## CuBe2O3 in P42/mmc, temperature: 300
HSE06 hybrid DFT results
four-phonon scattering rate normalized to the total rate for heat-carrying phonons at room temperature (BTE at the HSE06 level): 3.2 %
MFP below which phonons contribute 50% of κ_lat at room temperature (HSE06, BTE): 52.5 nm

## SiC in Pbca, carriers: both
HSE06 with spin-orbit coupling where it matters, at 300 K results
density of states effective mass for electrons mde with the HSE06 hybrid functional: 0.67 mₑ
HSE06 hole DOS mass: 0.91 mₑ

## TlCuCdTe2 in Pnma, temperature: 300
Boltzmann equation in r2SCAN results
⟨Γ/ω⟩ (phonon BTE, r2SCAN, 300 K): 18.78 %

## Tm2RuIr3 in P63/mmc
r2SCAN meta-GGA results
remark: 4f moments left out
total magnetic moment per atom: 0.00 μB/atom

## RhBi2 in P-1
r2SCAN with the coupling to phonons results
electronic specific heat coefficient γ calculated with r2SCAN: 1.24 mJ/(mol K²)

## CuZn2Au3Si2Te8 in P2
HSE06 hybrid DFT results
calculated bandgap: 2.39 eV

## MgZnGe2P4 in I-4
r2SCAN+rVV10 results
average volume per atom: 20.8 Å3/atom

## Ca6PdSi2 in P-62m
r2SCAN+rVV10, from the Fermi surface results
⟨ħω_p⟩: 1.52 eV

## Li4Al4Ti2Nb4WO25 in P1
r2SCAN meta-GGA results
remark: without LO-TO splitting
highest phonon wavenumber at q = 0 (without LO–TO splitting): 1033 cm⁻¹

## marcasite-type OsSb2
Boltzmann equation in r2SCAN results
Wigner coherence term as a fraction of the total lattice thermal conductivity at room temperature (r2SCAN, Boltzmann transport): 0.31 %
anisotropy factor κ_lat(max)/κ_lat(min) at room temperature from the BTE with the r2SCAN meta-GGA: 1.10
300 K lattice thermal conductivity (LTC) in the lowest-κ direction from r2SCAN Boltzmann transport calculations: 24.55 W m-1 K-1
mean relative phonon linewidth at room temperature (r2SCAN): 0.3 %
average lattice thermal conductivity at room temperature from the Boltzmann transport equation with r2SCAN: 25.49 W m-1 K-1

## Hf7TiO16 in P-42m
r2SCAN meta-GGA results
enthalpy of formation: -3.70 eV per atom

## La2TiVO6 in P21/c
r2SCAN+U results
calculated direct gap Eg^dir: 1.08 eV
calculated Eg^SOC: 1.03 eV